Computed values

formula	symmetry	case	theory	on-site force constant of C (softest direction) [eV/Å²]	on-site force constant of C (intermediate direction) [eV/Å²]	on-site force constant of C (stiffest direction) [eV/Å²]
α-Al2O3	R-3c	C on O's site, neutral, 2 unpaired electrons	HSE06 hybrid DFT	6.8	16.3	30.2